First-principles data

Task: estimate the kinetic Monte Carlo on PET-MAD (a learned potential) result for oxygen on Nb(110), after 300 L of O2 at 200 K.
Answer: oxygen coverage 0.91 ML

Task: estimate the PET-MAD (a learned potential) result for Sb hopping in a-SiO<sub>2</sub> (path Ge–O–Sn, Ge and Sn co-substituted for Si⁴⁺, model A, across 14, θ(Si–O–Si) = 130°).
Answer: formation energy relative to the atom in crystalline Si 1.48 eV and energy change in the hop 0.229 eV

Q: What does LDA (CP2K, unrelaxed, minimal basis) give for the second configuration of the (10-15) grain boundary in ruthenium?
A: The specific resistance is 0.4928 fΩ m².

Task: estimate the hybrid DFT (HSE06) result for Pb diffusion via the O-Ge-O path around site 32 in SiO<sub>2</sub>/Si(110) interface model D (Ge on a Si⁴⁺ site, Si-O-Si bond angles of 158° and 128°).
Answer: formation energy relative to the atom in crystalline Si 1.47 eV and migration barrier 0.22 eV

Task: estimate the PET-MAD (a learned potential, unrelaxed) result for the Ga dopant occupying Si site 1 in layer 1 of an amorphous Ti<sub>0.50</sub>(Si,Ge)0.50 contact to Si<sub>0.5</sub>Ge<sub>0.5</sub> (2 Ge and 2 Si nearest neighbors, sample 11).
Answer: segregation energy from the bulk -0.22 eV

Task: estimate the PET-MAD (a learned potential) result for a Σ3(112) twin boundary in Mo with S occupying interstitial position 1.
Answer: segregation energy per defect -1.23 eV and excess volume 1.06 Å

Task: estimate the PET-MAD (a learned potential) result for a Σ7 twist (111) grain boundary in Cu, second form, with its tight atom taken out.
Answer: segregation energy per defect 0.0230 eV, boundary energy 1.16 J/m² and excess volume 0.494 Å

Q: What does OrbMol (a learned potential, on PBE0 structures) give for the formation of H<sub>3</sub>Ge–SiF(OH)–NH<sub>2</sub> from SiF(OH) and H<sub>3</sub>Ge–NH<sub>2</sub> by insertion?
A: The binding energy of the complex is 53.52 kJ/mol, the insertion barrier is 10.57 kJ/mol and the reaction energy is -195.39 kJ/mol.

Q: What does HSE06 (VASP, unrelaxed) give for As for Si in plane 3 (site 3, with 4 Si as neighbours) at a contact of amorphous Y0.33Si0.67 on Si, sample 4?
A: The segregation energy from the bulk is -0.329 eV and the shift of the electron barrier is -1.10 eV.

Task: estimate the a tunnelling model on HSE06 + SOC result for Si-site Sb at the junction of amorphous Ti<sub>0.50</sub>Si<sub>0.50</sub> with Si (wide sample no. 6, plane 1, site no. 5, local environment: 1 Ti, 4 Si).
Answer: log10 of the contact resistivity in Ω cm² -9.07

Q: What does PET-MAD (a learned potential) give for O<sub>2</sub> on 1 ML Ru/Re(0001) at an oxygen coverage of 1/4 ML?
A: The O2 dissociation barrier is 0.00 eV and the O2 dissociative adsorption energy is -6.51 eV.

Q: What does PET-MAD (a learned potential, unrelaxed) give for Se for Si in plane 1 (site 1, with 4 Si as neighbours) at a contact of amorphous Ti0.50Si0.50 on Si, wide sample 4?
A: The segregation energy from the bulk is -0.951 eV.

Task: estimate the r2SCAN (VASP, relaxed) result for the aluminum impurity occupying germanium site 3 in plane 3, surrounded by 3 Ge and 1 Si, at an amorphous Ti<sub>0.33</sub>(Si,Ge)0.67 contact on Si<sub>0.5</sub>Ge<sub>0.5</sub> (sample 4).
Answer: segregation energy from the bulk -0.818 eV, shift of the electron barrier 0.492 eV and volume added by the dopant 0.473 Å³

Q: What does CCSD(T) at the basis limit give for the reaction of F<sub>3</sub>Si–OH with HF and H<sub>2</sub>O?
A: The barrier is -0.018 eV and the reaction energy is -0.317 eV.

Task: estimate the PET-MAD (a learned potential) result for a Σ17(530) grain boundary in Cu with S at interstitial site 1 and vacancies at the loose and tight sites.
Answer: segregation energy per defect -0.903 eV and excess volume 0.746 Å

Task: estimate the a tunnelling model on r2SCAN (VASP, relaxed) result for As for Si in plane 2 (site 1, with 4 Si as neighbours) at a contact of amorphous Ti0.50Si0.50 on Si, sample 15.
Answer: log10 of the contact resistivity in Ω cm² -9.32

Task: estimate the PET-MAD (a learned potential) result for Si hopping along O-Pt(for Si⁴⁺)-O at a Si(110)/SiO2 interface, model D (around 29: Si-O-Si 158° and 144°).
Answer: formation energy relative to the atom in crystalline Si -5.04 eV and energy change in the hop 4.63 eV

Q: What does r2SCAN (VASP, relaxed, k points: 4, spin orbit: False) give for the In dopant occupying Si site 1 in plane 1 of an amorphous Ti<sub>0.50</sub>Si<sub>0.50</sub> contact to Si (1 Ti and 4 Si nearest neighbors, sample 10)?
A: The segregation energy from the bulk is -0.84 eV, the shift of the electron barrier is 0.104 eV and the volume added by the dopant is 9.36 Å³.

Task: estimate the r2SCAN (our DFT code, four layers) result for oxygen on the (111) face of palladium.
Answer: O adsorption energy at 1/4 ML -1.59 eV and change in work function at 1/4 ML 0.52 eV

Q: What does r2SCAN (VASP, relaxed) give for the S-for-Ge substitution at plane 4, site 5 (1 Ge + 3 Si coordination) in wide sample 3 of the a-Ti<sub>0.50</sub>(Si,Ge)0.50-on-Si<sub>0.5</sub>Ge<sub>0.5</sub> contact?
A: The segregation energy from the bulk is -1.30 eV, the shift of the electron barrier is -0.329 eV and the volume added by the dopant is -10.4 Å³.

Q: What does LDA (Quantum ESPRESSO, on a learned potential's structure) give for a Σ3 (111) twin boundary in iridium with silicon replacing the host atoms at one spacious site and one crowded site per 2 boundary unit cells?
A: The segregation energy per defect is -0.778 eV and the boundary energy is -1.81 J/m².

Task: estimate the DFT (r2SCAN) result for a Σ9(114) tungsten grain boundary with silicon in interstice 1 and carbon in interstice 3.
Answer: segregation energy per defect -1.67 eV, boundary energy 0.102 J/m², excess volume 0.864 Å and specific resistance 1.728 fΩ m²

Q: What does CCSD(T) at the basis limit give for the formation of H<sub>3</sub>C–Al(CH<sub>3</sub>)–SiH<sub>2</sub>Cl from Al(CH<sub>3</sub>) and H<sub>3</sub>C–SiH<sub>2</sub>Cl by insertion?
A: The insertion barrier is 110.82 kJ/mol, the reaction energy is -98.28 kJ/mol and the singlet-triplet gap of the attacker is 205.22 kJ/mol.

Q: What does PET-MAD (a learned potential, unrelaxed) give for the Se dopant occupying Si site 1 in layer 4 of an amorphous Ti<sub>0.50</sub>(Si,Ge)0.50 contact to Si<sub>0.5</sub>Ge<sub>0.5</sub> (1 Ge and 3 Si nearest neighbors, sample 21)?
A: The segregation energy from the bulk is -0.135 eV.

Task: estimate the PET-MAD (a learned potential) result for S migration along Si²⁺-O-Si⁴⁺ at the Si(001)/SiO<sub>2</sub> interface under -1.5% strain (model B, across site 21, Si-O-Si angle 150°).
Answer: energy change in the hop 0.244 eV and migration barrier 0.839 eV

Q: What does PET-MAD (a learned potential) give for the Bi jump along Si⁰–Si³⁺–O at Si(001)/SiO<sub>2</sub> with interface roughness (entry 19, d_Si–Si = 2.35 Å, θ_Si–O–Si = 140°) for ε = +6.0%?
A: The formation energy relative to the atom in crystalline Si is 2.12 eV and the migration barrier is 0.384 eV.

Q: What does DFT (r2SCAN) give for the antimony atom replacing germanium at site 4 (atomic plane 3, 4 Si in the first coordination shell) in sample 2 of the junction between Si<sub>0.5</sub>Ge<sub>0.5</sub> and amorphous Ni<sub>0.50</sub>(Si,Ge)0.50?
A: The volume added by the dopant is 7.83 Å³, the energy left once the dopant is taken out is -0.0028 eV and the volume change left once the dopant is taken out, in size is 0.049 Å³.

Q: What does DFT (r2SCAN) give for a Σ = 5 (210) copper grain boundary modeled in a 2-fold cell with silicon segregated to the tight substitutional site?
A: The segregation energy per defect is -0.0250 eV, the boundary energy is 0.994 J/m², the excess volume is 0.784 Å and the specific resistance is 0.3419 fΩ m².

Q: What does a tunnelling model on HSE06 + SOC give for an amorphous Ti<sub>0.50</sub>Si<sub>0.50</sub> contact on Si (wide sample 9) with S in place of the Si atom at site 1 in the film (adjacent to 2 Ti and 2 Si)?
A: The log10 of the contact resistivity in Ω cm² is -9.12.

Q: What does HSE06 + SOC give for the phosphorus impurity occupying germanium site 4 in plane 4, surrounded by 1 Ge and 3 Si, at an amorphous Ti<sub>0.33</sub>(Si,Ge)0.67 contact on Si<sub>0.5</sub>Ge<sub>0.5</sub> (sample 2)?
A: The segregation energy from the bulk is -0.663 eV and the shift of the electron barrier is -0.964 eV.

Q: What does HSE06 + SOC give for the As dopant occupying Si site 2 in layer 2 of an amorphous Ti<sub>0.50</sub>(Si,Ge)0.50 contact to Si<sub>0.5</sub>Ge<sub>0.5</sub> (2 Ge and 2 Si nearest neighbors, sample 12)?
A: The segregation energy from the bulk is -0.821 eV and the shift of the electron barrier is -0.661 eV.

Task: estimate the PET-MAD (a learned potential) result for O hopping along C(for Si²⁺)-CH2(for O)-Si⁴⁺ at a Si(001)/SiO2 interface, model B (across 30: Si-O-Si 160°).
Answer: energy change in the hop -1.61 eV and migration barrier 1.73 eV